Ba3MgTe4 (space group P21/m) was studied in r2SCAN, where its net moment equals 0.00 μB/atom.

Ca2Hf7O16 (space group R-3) was studied in r2SCAN, where its net moment equals 0.00 μB/atom.

Within r2SCAN+rVV10, SrSnO2 (space group Pbca) is found to have a net moment of 0.00 μB/atom.

Within r2SCAN, SrGaO (space group C2/m) is found to have a net moment of 0.00 μB/atom.

Mg2InO4 (space group P1) was studied in r2SCAN (remark: the magnetic order is undecided), where its net moment equals 0.05 μB/atom.

Within r2SCAN, Ru2IrO5 (space group Pmn21) (remark: the magnetic order is undecided) is found to have a net moment of 0.06 μB/atom.

Within r2SCAN, NbFe2Rh3 (space group P-3m1) (remark: the magnetic order is undecided) is found to have a net moment of 0.00 μB/atom.

Within r2SCAN, Ni5P4 (space group P3m1) is found to have a net moment of 0.00 μB/atom.

Mn2Ti3N5 (space group Immm) was studied in r2SCAN, where its net moment equals 0.00 μB/atom.

Within r2SCAN, Fe11Co2Pd3 (space group Pm-3m) is found to have a net moment of 2.34 μB/atom.

Cr2VO5 (space group P2/c) was studied in r2SCAN+U, where its net moment equals 0.00 μB/atom.

Within r2SCAN, Fe2CoNi (space group Fm-3m) is found to have a net moment of 2.20 μB/atom.

TiGe (space group Pnma) was studied in PBEsol, where its net moment equals 0.00 μB/atom.

Within r2SCAN, BaMnSbSe4 (space group C2) is found to have a net moment of 0.00 μB/atom.

Ga3Br5 (space group Pmmn) was studied in r2SCAN+rVV10, where its net moment equals 0.00 μB/atom.

Within r2SCAN+rVV10, Ag2ReCl6 (space group R-3) is found to have a net moment of 0.00 μB/atom.